Compound; Space group; Case; Method; Remark; Surface energy [J/m2]
rhombohedral CdPbSTe; R3m; (11-20) face, 8.5 Å film; DFT-PBEsol; doubtful: it includes the strain energy of another functional's geometry; 0.24
orthorhombic PdTiSi2; Pmc21; (010) face, 14.3 Å film; DFT-PBEsol; -; 1.57
orthorhombic FeB; Pnma; (001) face, 5.9 Å film; SevenNet-0 (machine-learned potential); -; 2.58
rhombohedral ordered GaP0.2As0.8; R3m; (11-20) face, 6.0 Å film; DFT (LDA); doubtful: it includes the strain energy of another functional's geometry; 0.87